DFT results

gaseous PtH, name: platinum monohydride; ωB97M-V//ωB97X-D3(BJ); weight of Pt-centered 6s orbitals in the relaxed anion's excess-electron orbital 62 %; weight of Pt-centered 5d orbitals in the relaxed anion's excess-electron orbital 36 %; √⟨r²⟩ of the excess-electron orbital at the anion's equilibrium structure 1.8 Å